Calculated properties

A neutral O vacancy in layered perovskite Sr2RuO4 (I4/mmm) (O-rich) was studied in DFT (r2SCAN), where its defect formation energy equals 3.7 eV.
The (100) surface of CdZnS2 (P-4m2) was studied in r2SCAN+rVV10, where its semi-local DFT electron affinity (EA) equals 4.30 eV and its E_vac − E_VBM (semilocal DFT) equals 6.22 eV.
SrPtGe2 (Immm) was studied in DFT (r2SCAN), where its formation energy per atom equals -0.8 eV per atom.
The (100) surface of Pb2O3 (lead sesquioxide) (P21/c) was studied in r2SCAN+rVV10, where its E_vac − E_VBM (semilocal DFT) equals 5.60 eV and its semi-local DFT electron affinity (EA) equals 4.18 eV.
When InAs (F-43m) is measured, the formation enthalpy is -58.6 kJ/mol (298 K). Within hybrid DFT (HSE06), zinc-blende indium(III) arsenide (F-43m) is found to have a formation energy per atom of -0.3 eV per atom.
Within DFT (r2SCAN), the ScNi5 (21-31) surface (P6/mmm) is found to have a vacuum work function of 4.4 eV.
1T-tantalum ditelluride (P-3m1) was studied in r2SCAN+D4, where its elastic shear modulus equals 22 GPa and its Young's modulus E equals 54 GPa.
The (110) surface of V2TcOs (Fm-3m) was studied in DFT (r2SCAN), where its vacuum work function equals 4.8 eV.
Mg2CrGa3 (Cmcm) was studied in DFT (r2SCAN), where its elastic shear modulus equals 42 GPa and its Young's modulus E equals 105 GPa.
Cu2SnSe2S (Cmc21) was studied in hybrid DFT (HSE06), where its theoretical direct band gap equals 0.62 eV, its theoretical SOC-corrected band gap equals 0.59 eV, its mass per unit volume equals 5.36 g/cm3 and its E_hull (compound itself excluded from the hull) equals 19 meV/atom.
Within DFT (r2SCAN), MoFe14Co (Cmmm) is found to have a mean atomic volume of 12 Å^3/atom.
Within r2SCAN+rVV10, CaSnO3 (R-3) is found to have a net magnetization of 0.0 μB per atom.